Simulation summary

Crystal & Symmetry & Case & Method & Electrical resistivity at 300 K [μΩ-cm] \\
\hline
PtCu & P4/mmm, No. 123 & in the PtPd lattice & PBEsol & 11.9 \\
Co$_{3}$PdSi$_{4}$ & R3, No. 146 & - & r2SCAN & 37.3 \\